First-principles data

gaseous ZnEt(OSiMe3), name: ethyl(trimethylsiloxo)zinc | ωB97M-V//ωB97X-D3(BJ) | ΔE_relax (cation, neutral geometry → cation geometry): -0.77 eV